Computed values

[rev-vdW-DF2] the reaction CH2C* → CHC* + H* on Al-terminated Al3Ta(110) (remark: this method missed its lab check): E_a from the adsorbed reactant = 1.28 eV
[optB88-vdW//rev-vdW-DF2] surface reaction MoO2F2_ads → MoOF2_ads + O_ads on single-crystal Mo(111) (remark: the same calculation in rev-vdW-DF2 missed its lab check): E_a from the adsorbed reactant = 0.69 eV, transition-state energy relative to the gas-phase reactant = -4.77 eV
[rev-vdW-DF2] surface reaction CH3_ads → CH2_ads + H_ads on single-crystal Cu(111) (remark: this method missed its lab check): E_a from the adsorbed reactant = 1.39 eV
[optB88-vdW//rev-vdW-DF2] splitting of cyclo[C(CH2CH3)(O)CHCHCHCH] into an ethylcyclopentadienyl ligand and atomic oxygen (all adsorbed) on the (0001) face of cobalt (remark: the same calculation in rev-vdW-DF2 missed its lab check): E_a from the adsorbed reactant = 0.30 eV
[r2SCAN+rVV10//rev-vdW-DF2] surface reaction AlH(CH3)2_ads → AlH(CH3)_ads + CH3_ads at the Al/Ir-terminated (110) surface of IrAl (remark: the same calculation in rev-vdW-DF2 missed its lab check; a bond is so stretched that an adsorbate may be little more than its pieces; it probably has a faster way to split): E_a from the adsorbed reactant = 0.28 eV
[r2SCAN+rVV10//rev-vdW-DF2] elementary step cyclo[C(CH2CH3)(O)CCHCHCH]* → cyclo[C(CH2CH3)(O)CCCHCH]* + H* on the Ru(10-15) surface (remark: the same calculation in rev-vdW-DF2 missed its lab check): E_a from the adsorbed reactant = 0.47 eV
[optB88-vdW//rev-vdW-DF2] ligand-dissociation step Ir(cyclo[CH2CHCHCHCHCH])* ⟶ Ir* + cyclo[CH2CHCHCHCHCH]* at the Ir(211) surface (remark: the same calculation in rev-vdW-DF2 missed its lab check; a lower path, on which other bonds change too, may exist): E_a from the adsorbed reactant = 0.94 eV
[r2SCAN+rVV10//rev-vdW-DF2] surface reaction SiFN(CH3)2* → SiN(CH3)2* + F* on the Ni-terminated δ-Ni2Si(100) surface (axes b < a < c) (remark: the same calculation in rev-vdW-DF2 missed its lab check): E_a from the adsorbed reactant = 1.36 eV